First-principles data

r2SCAN predicts that Eu2I2O in No. 72 (remark: the magnetic order is undecided) has a net magnetic moment of 2.8 μB/atom. PBE gives Cu3S8Ta4 in No. 160 a formation energy of -0.9 eV/atom. r2SCANh gives BeClF in P21/c a formation energy of -2.6 eV/atom. PBEsol+U+V gives CoGaK2O4 in No. 5 (element: Co) a mean U by linear response of 7.04 eV, a mean V to the ligands by linear response of 1.56 eV and a d share of the valence-band top by PBEsol+U+V of 17 %. r2SCAN+U+rVV10 predicts that TlMoCl6 in R-3 has a largest atomic moment of 2.10 μB, a magnetisation of 0.00 T and a lead of parallel spins over the best other order of -11 meV per magnetic atom. HSEsol gives bismuth(III) oxybromide in No. 198 a calculated band gap of 3.5 eV. In the lab, BiOBr (P4/nmm) shows a band gap of 2.87 eV. r2SCAN gives AlNi3O8Tl in No. 166 a volume of 14 Å³/atom. r2SCAN gives AlCaSr in No. 62 a largest atomic moment of 0.16 μB, a magnetisation of 0.00 T, a size of the spin polarisation at Fermi level of 0.0 % and a lead of parallel spins over the best other order of -8 meV per magnetic atom. r2SCAN gives KTaTe2 in R-3m a density of 6.80 g/cm³ and a states at Fermi level of 0.42 per eV per atom. derived from G0W0 with the Bethe-Salpeter equation (from r2SCAN) gives barium diamide in No. 12 a calculated mismatch between the optical gap and 3.9 eV of 0.20 eV. PBE gives LiRu2Si2 in No. 139 a density of 5.54 g/cm³, an energy above competing phases of 121 meV/atom, a cohesive energy of 5.23 eV/atom and a states at Fermi level of 0.66 per eV per atom. PBE gives ε-dithulium trisulfide a formation energy of -2.1 eV/atom. PBE predicts that CrW3 in No. 223 has a formation energy of 0.1 eV/atom. HSE06 gives lutetium sesquiselenide in No. 12 a calculated least direct gap of 1.86 eV. r2SCAN+rVV10 gives protactinium(III) iodide in No. 194 a formation energy of -1.0 eV/atom. r2SCAN gives GaGe3La2Mn2 in No. 119 a net magnetic moment of 0.0 μB/atom. r2SCAN gives Be4FeMn2Ni in No. 123 a formation energy of -0.2 eV/atom. r2SCAN+rVV10 gives UTe2I2 in C2/m a volume of 39 Å³/atom. r2SCAN gives LiNiP in No. 129 (no spin) a density of 4.02 g/cm³, a cohesive energy of 3.86 eV/atom and a states at Fermi level of 0.653 per eV per atom. r2SCAN+rVV10 predicts that Cs4BiSbCl12 in R3m has a volume of 32 Å³/atom. r2SCAN predicts that Al2CoMn4V in No. 160 has a volume of 13 Å³/atom. HSE06+D3 gives TlLuO2 in P-3m1 a calculated band gap of 2.6 eV. r2SCAN predicts that AgF6FeRb2 in No. 225 has a volume of 16 Å³/atom. r2SCAN predicts that Pd2RhV in No. 123 has a bulk modulus of 207 GPa.